hybrid DFT (HSE06) gives Au3Mg2Cu2 (I4mm) a N(E) within ~0.4 eV of EF of 0.263 states/eV per atom.